{"formula": "PdTa5", "sg": "Cmmm", "case": "(100) surface, 9.2 Å slab", "xc": "WC", "WF [eV]": 4.61}